{"compound": "the reaction Ru(PF3)5* → Ru(PF3)4* + PF3* on Ru(0001) precovered with 3.8 N per nm²", "system": "1.59 nm² cell", "method": "harmonic transition-state theory on optB88-vdW//rev-vdW-DF2", "remark": "the same calculation in rev-vdW-DF2 missed its lab check on clean surfaces' barriers; the barrier may be too high, as the path starts above the reactants' lowest state; further bonds break past the saddle", "log10 of the forward rate coefficient in s⁻¹ at 200 °C": 1.6, "log10 of the forward rate coefficient in s⁻¹ at 300 °C": 3.5, "log10 of the forward rate coefficient in s⁻¹ at 400 °C": 4.9, "log10 of the probability of reaction per impinging gas molecule at 300 °C, provided the layer does not block it": -7.3}
{"compound": "reaction MoH2Cp2* → MoH2(Cp)* + (Cp)* on Mo(110) precovered with 11.4 O per nm²", "system": "A = 1.75 nm²", "method": "harmonic transition-state theory on rev-vdW-DF2", "remark": "this method missed its lab check on clean surfaces' barriers; the layer has a lower arrangement that the search missed; the barrier may be far too high, as the path may not begin at the reactant's lowest pose; may be too fast, as any rise to the separated fragments isn't counted", "log10 of the forward rate coefficient in s⁻¹ at 200 °C": -6.4, "log10 of the forward rate coefficient in s⁻¹ at 300 °C": -2.9, "log10 of the forward rate coefficient in s⁻¹ at 400 °C": -0.4, "log10 of the probability of reaction per impinging gas molecule at 300 °C, provided the layer does not block it": -4.9}
{"compound": "reaction cyclo[C(CH3)N(CH3)SiHN(CH3)]* → SiHN(C(CH3)(NCH3))(CH3)* on Ir(111)", "method": "harmonic transition-state theory on optB88-vdW//rev-vdW-DF2", "remark": "the same calculation in rev-vdW-DF2 missed its lab check on barriers", "log10 of the forward rate coefficient in s⁻¹ at 200 °C": 4.3, "log10 of the forward rate coefficient in s⁻¹ at 300 °C": 5.9, "log10 of the forward rate coefficient in s⁻¹ at 400 °C": 7.0, "decadic logarithm of the backward rate coefficient in s⁻¹ at 300 °C": 5.7}
{"compound": "dissociation of adsorbed AlH2Cl into adsorbed AlHCl and H on Cu(111)", "method": "harmonic transition-state theory on RPBE//rev-vdW-DF2", "log10 of the forward rate coefficient in s⁻¹ at 200 °C": 13.0, "log10 of the forward rate coefficient in s⁻¹ at 300 °C": 12.9, "log10 of the forward rate coefficient in s⁻¹ at 400 °C": 12.9, "log10(k_rev/s⁻¹) at 300 °C, per site at unit coverages": 11.5, "log₁₀ of the surface reaction probability per collision from the gas phase at 300 °C": 0.0}
{"compound": "O2* dissociation into 2 O* on the Ni/Si-terminated NiSi(111) surface", "method": "harmonic transition-state theory on r2SCAN+rVV10//rev-vdW-DF2", "remark": "the same calculation in rev-vdW-DF2 missed its lab check on barriers; it probably has a faster way to split", "log10 of the forward rate coefficient in s⁻¹ at 200 °C": 12.7, "log10 of the forward rate coefficient in s⁻¹ at 300 °C": 12.8, "log10 of the forward rate coefficient in s⁻¹ at 400 °C": 12.8, "log10(k_rev/s⁻¹) at 300 °C, per site at unit coverages": -27.1, "log₁₀ of the surface reaction probability per collision from the gas phase at 300 °C": 0.0}
{"compound": "SiI3N(C(CH3)(NCH(CH3)2))(CH(CH3)2)* dissociation to SiI3* + iPr-MeAMD* over the nickel-terminated (100) facet of δ-Ni2Si (lattice constants b < a < c)", "system": "iPr-amd: N,N'-diisopropylacetamidinate", "method": "harmonic transition-state theory on optB88-vdW//rev-vdW-DF2", "remark": "the same calculation in rev-vdW-DF2 missed its lab check on barriers; a lower, chelated state may have been missed; the path may rise further; only an estimate, as no saddle converged; further bonds break past the saddle", "log10 of the forward rate coefficient in s⁻¹ at 200 °C": 11.6, "log10 of the forward rate coefficient in s⁻¹ at 300 °C": 11.7, "log10 of the forward rate coefficient in s⁻¹ at 400 °C": 11.8}
{"compound": "the reaction RuCl2(CO)3* + AlCl3* → RuCl(CO)3* + AlCl4* on Al-terminated RuAl(100)", "method": "harmonic transition-state theory on optB88-vdW//rev-vdW-DF2", "remark": "the same calculation in rev-vdW-DF2 missed its lab check on barriers; only an estimate, as no saddle converged", "log10 of the forward rate constant in s⁻¹ at 200 °C, per site at unit coverages": 9.9, "log10 of the forward rate constant in s⁻¹ at 300 °C, per site at unit coverages": 10.3, "log10 of the forward rate constant in s⁻¹ at 400 °C, per site at unit coverages": 10.6, "log10(k_rev/s⁻¹) at 300 °C, per site at unit coverages": 5.7}
{"compound": "the reaction H2* + Cl* → HCl* + H* on Si-terminated C49-TiSi2(021) (axes a < c < b)", "method": "harmonic transition-state theory on RPBE//rev-vdW-DF2", "log10 of the forward rate constant in s⁻¹ at 200 °C, per site at unit coverages": -5.7, "log10 of the forward rate constant in s⁻¹ at 300 °C, per site at unit coverages": -3.0, "log10 of the forward rate constant in s⁻¹ at 400 °C, per site at unit coverages": -1.2, "log10(k_rev/s⁻¹) at 300 °C, per site at unit coverages": 5.7}
{"compound": "decomposition of adsorbed CHC(O)CCHCHC to adsorbed CCHCHCCO and adsorbed CH on the Rh(211) surface", "method": "harmonic transition-state theory on rev-vdW-DF2", "remark": "this method missed its lab check on barriers", "log10 of the forward rate coefficient in s⁻¹ at 200 °C": 4.4, "log10 of the forward rate coefficient in s⁻¹ at 300 °C": 6.1, "log10 of the forward rate coefficient in s⁻¹ at 400 °C": 7.2, "log10(k_rev/s⁻¹) at 300 °C, per site at unit coverages": 2.9}
{"compound": "elementary step MoNI2* → MoI2* + N* over Mo/N-terminated β-Mo2N(001)", "method": "harmonic transition-state theory on RPBE//rev-vdW-DF2", "remark": "only an estimate, as no saddle converged", "log10 of the forward rate coefficient in s⁻¹ at 200 °C": -0.5, "log10 of the forward rate coefficient in s⁻¹ at 300 °C": 1.7, "log10 of the forward rate coefficient in s⁻¹ at 400 °C": 3.2}
{"compound": "dissociation of adsorbed SiHF2 into SiF2* and H* on Si-terminated t-MoSi2(112) (tetragonal)", "method": "harmonic transition-state theory on rev-vdW-DF2", "remark": "this method missed its lab check on barriers; no saddle, as the path falls straight to the products", "log10 of the forward rate coefficient in s⁻¹ at 200 °C": 8.3, "log10 of the forward rate coefficient in s⁻¹ at 300 °C": 9.0, "log10 of the forward rate coefficient in s⁻¹ at 400 °C": 9.4, "log10(k_rev/s⁻¹) at 300 °C, per site at unit coverages": 7.8}